Simulation summary

Compound; Symmetry; Case; Method; Remark; Result
monoclinic Pd2CoRuSi8; P2/m, no. 10; -; PW91; -; N(E) within ~0.4 eV of EF 0.264 states/eV per atom
rock-salt ZrN; Fm-3m; -; rSCAN; -; N(E) within ~0.4 eV of EF 0.305 states/eV per atom
MnP-type palladium monosilicide; -; -; PBE; -; N(E) within ~0.4 eV of EF 0.289 states/eV per atom
tetragonal VTi2N3; I4/mmm, no. 139; -; r2SCAN; -; N(E) within ~0.4 eV of EF 0.534 states/eV per atom
rhombohedral Sn6CuAu4Ag; R3, no. 146; -; r2SCAN; -; N(E) within ~0.4 eV of EF 0.347 states/eV per atom
fcc lanthanum; -; -; r2SCAN; -; N(E) within ~0.4 eV of EF 1.651 states/eV per atom
orthorhombic MoWTi2Si4; Pmm2, no. 25; germanium atom occupying a silicon lattice site (next to 1 Mo, 6 Si, 4 Ti and 1 W), (001) biaxial strain ε∥ = +1.5% (ordered-cell indexing), 6.25% Ge; PBEsol; -; N(E) within ~0.4 eV of EF 0.450 states/eV per atom
cubic Al4RhCo3; Im-3m, no. 229; indium atom occupying an aluminum lattice site, site fraction 1/16; PW91; doubtful; N(E) within ~0.4 eV of EF 0.453 states/eV per atom
orthorhombic Ti2ZrHfN4; Pmmm, no. 47; niobium atom occupying a zirconium lattice site, site fraction 1/4; PBEsol; -; N(E) within ~0.4 eV of EF 0.386 states/eV per atom
orthorhombic Zn2CuNi; Pmmm, no. 47; cobalt atom occupying a copper lattice site, 25% Co doping, -2.4% biaxial strain in the (010) plane ({001} in the parent tetragonal cell); WC; doubtful: the average over energy may be far from the value at the Fermi level itself, and can even change the other way; N(E) within ~0.4 eV of EF 0.427 states/eV per atom
orthorhombic ordered W0.2Mo0.8C; Amm2, no. 38; neutral antisite tungsten on the molybdenum sublattice (site 1 of 2), calculated in a cell of 30 atoms; r2SCAN; -; N(E) within ~0.4 eV of EF 0.185 states/eV per atom
orthorhombic IrTiO4; Cmmm, no. 65; -; SCAN; -; N(E) within ~0.4 eV of EF 0.343 states/eV per atom
IrCo2Ni; P3m1; -; PBE; -; "N(E) within ~0.4 eV of EF 1.229 states/eV per atom; spin polarisation near the Fermi level -30.52 %; maximum local spin moment 1.759 Bohr magnetons"
AlZr2N MAX phase; -; neutral nitrogen-site vacancy, calculated in a cell of 32 atoms; PBEsol; -; N(E) within ~0.4 eV of EF 0.499 states/eV per atom
orthorhombic TiWTa2Si4; Pmm2, no. 25; molybdenum atom occupying a tantalum lattice site (next to 6 Si, 2 Ta and 4 W), site fraction 1/8; r2SCAN; -; N(E) within ~0.4 eV of EF 0.435 states/eV per atom
orthorhombic ordered Ta0.25Nb0.75P; Pmm2, no. 25; hafnium atom occupying a niobium lattice site (site 3 of 3), in-plane biaxial strain of -1.2%, (010)-oriented ({100} in the tetragonal setting), 1 of 12 sites doped; r2SCAN; doubtful: the average over energy may be far from the value at the Fermi level itself, and can even change the other way; N(E) within ~0.4 eV of EF 0.298 states/eV per atom
trigonal Si2CGe; P3m1, no. 156; phosphorus atom occupying a carbon lattice site (site 3 of 4), site fraction 1/12; rev-vdW-DF2; -; N(E) within ~0.4 eV of EF 0.190 states/eV per atom
monoclinic PdTiSi2; P2_1/m, no. 11; niobium atom occupying a titanium lattice site, 25% Nb doping; r2SCAN; doubtful: the average over energy may be far from the value at the Fermi level itself, and can even change the other way; N(E) within ~0.4 eV of EF 0.365 states/eV per atom
orthorhombic NiTiSi2; Pmn2_1, no. 31; -; PBEsol; -; N(E) within ~0.4 eV of EF 0.409 states/eV per atom
monoclinic Sn2Si3C2Ge3; Cm, no. 8; gallium atom occupying a tin lattice site (4-fold site), site fraction 1/6; r2SCAN; -; N(E) within ~0.4 eV of EF 0.110 states/eV per atom
monoclinic Ta2ZrHfSe8; P2/m, no. 10; arsenic atom occupying a selenium lattice site (next to 2 Hf and 1 Ta), 6.25% As doping; rev-vdW-DF2; -; N(E) within ~0.4 eV of EF 0.376 states/eV per atom
AlNb2C MAX phase; P6_3/mmc, no. 194; cadmium atom occupying an aluminum lattice site, biaxially strained by -0.75% in the ordered crystal's own (0001) plane, 1 out of 8; LDA; -; N(E) within ~0.4 eV of EF 0.388 states/eV per atom
trigonal FeCrS2; P-3m1, no. 164; -; LDA; -; "N(E) within ~0.4 eV of EF 1.106 states/eV per atom; maximum local spin moment 2.843 Bohr magnetons"
BaGa3Sn2; P-3m1; -; r2SCAN; doubtful; "N(E) within ~0.4 eV of EF 0.350 states/eV per atom; formation energy referenced to the P6/mmm phases of BaSn5 and BaGa5 1.230 meV per atom"